Rb4Mg3Br10 (space group I4/mmm) | r2SCAN+rVV10 | mean Bader charge (Rb) 0.87 e | mean Bader charge (Mg) 1.72 e | mean Bader charge (Br) -0.86 e
Ba2GeTe2S2 (space group P21/m) | r2SCAN+rVV10 | mean Bader charge (Ba) 1.47 e | mean Bader charge (Ge) 0.90 e | mean Bader charge (Te) -0.82 e | mean Bader charge (S) -1.10 e